1. orthorhombic copper zinc silicon sulfide, point defect Bi_Si, 1 of 4 replaced: DFT-HSE06 theoretical maximum gap around the Fermi energy 1.729 eV, theoretical ε(lowest unoccupied) − ε(highest occupied) 0.635 eV, net magnetic moment of the simulation cell (spin only) 1 μ_B, maximum local spin moment 0.149 μ_B [observed: undoped Cu2ZnSiS4 (wurtz-stannite, Pmn21): band gap 3.1 eV (indirect, E parallel to c, extrapolated to 0 K)]
2. CaY₂Se₄ (space group P2/m), point defect Bi_Se (4-fold site), 1 of 16 replaced: GW (G0W0 from r2SCAN) (remark: doubtful) theoretical maximum gap around the Fermi energy 0.976 eV, theoretical ε(lowest unoccupied) − ε(highest occupied) 0.976 eV